Computed values

| crystal | case | functional | shortest bond length Pd-Pd [Å] | longest bond length Pd-Pd [Å] | bond length Pd-Hf (to the adsorbate) [Å] |
|---|---|---|---|---|---|
| bare Pd(111) | surface Pd atom (bonded to 9 Pd, and to Hf of the adsorbate; level with the adsorbate-free surface's top heavy atom; one of 3 alike) beside intact adsorbed HfCl4, coverage 0.95 per nm² | r2SCAN+rVV10 | 2.74 | 2.77 | 2.78 |